Computed values

With HSE06, we obtain for NbHfPt2S8 (C2/m) a density of states within about 0.4 eV of the Fermi energy of 0.182 states/eV per atom.